r2SCAN gives Al4 Au1 Ba2 Si3 (space group P-4m2, #115) a resistivity times mean free path along worst axis of 117 ×10⁻¹⁶ Ω m².
r2SCAN predicts that YZrGe4 (space group Amm2) has a resistivity times mean free path along worst axis of 58.6 ×10⁻¹⁶ Ω m².